Compound, Symmetry, System, Functional, Remark, Surface energy γ [J/m²]
PrRhIn4, Cmcm, (112)-oriented surface, r²SCAN+rVV10, perhaps lowered by a distortion, 1.13
DyPtSi, Pnma, (210)-oriented surface, DFT (r2SCAN), -, 1.52
α-quartz-type BeF2, -, (20-21)-oriented surface, DFT (r2SCAN), -, 0.82
ScFeCo2, Fm-3m, (110)-oriented surface, DFT (r2SCAN), -, 2.05
NaLi2Pb3, P6/mmm, (11-20) surface, DFT (r2SCAN), -, 0.36
perovskite CaMnO3, Pnma, (101)-oriented surface, DFT (r2SCAN), may be polar, 1.44
Hf2ZrN4, Pnma, (100)-oriented surface, DFT (r2SCAN), -, 1.77
ThFe2Ge2, I4/mmm, (105)-oriented surface, DFT (r2SCAN), -, 1.38